First-principles data

Br3CsNb (No. 187) was studied in r2SCAN+rVV10, where its largest atomic magnetic moment equals 1.58 μB, its saturation magnetisation μ_0M_s equals 0.00 T and its energy advantage of parallel spin alignment over the best alternative arrangement equals -186 meV per magnetic atom. BaFeLaMnO6 (No. 82) was studied in r2SCAN meta-GGA (remark: the magnetic order is undecided), where its largest atomic magnetic moment equals 3.79 μB, its saturation magnetisation μ_0M_s equals 0.78 T and its energy advantage of parallel spin alignment over the best alternative arrangement equals 1 meV per magnetic atom. Within r2SCAN meta-GGA, Ra2IrO5 (P4/mmm) is found to have a largest atomic magnetic moment of 1.01 μB, a saturation magnetisation μ_0M_s of 0.00 T and an energy advantage of parallel spin alignment over the best alternative arrangement of -67.6 meV per magnetic atom. BLiMn2O4 (No. 121) was studied in r2SCAN meta-GGA, where its largest atomic magnetic moment equals 3.82 μB, its saturation magnetisation μ_0M_s equals 0.00 T and its energy advantage of parallel spin alignment over the best alternative arrangement equals -237 meV per magnetic atom. CrN2Y (No. 166) was studied in r2SCAN+rVV10, where its largest atomic magnetic moment equals 2.40 μB, its saturation magnetisation μ_0M_s equals 0.00 T and its energy advantage of parallel spin alignment over the best alternative arrangement equals -87.7 meV per magnetic atom. CoSi2U (No. 63) was studied in r2SCAN meta-GGA, where its largest atomic magnetic moment equals 2.08 μB, its saturation magnetisation μ_0M_s equals 0.00 T, its abs((N_↑ − N_↓)/(N_↑ + N_↓)) at EF equals 0.0 % and its energy advantage of parallel spin alignment over the best alternative arrangement equals -76 meV per magnetic atom. Cl6CrRb2Ti (No. 12) was studied in r2SCAN+U+rVV10 (remark: the magnetic order is undecided), where its largest atomic magnetic moment equals 3.40 μB, its saturation magnetisation μ_0M_s equals 0.00 T and its energy advantage of parallel spin alignment over the best alternative arrangement equals -111.1 meV per magnetic atom. Within r2SCAN meta-GGA, CrMoO6W (No. 149) is found to have a largest atomic magnetic moment of 2.21 μB and a saturation magnetisation μ_0M_s of 0.00 T.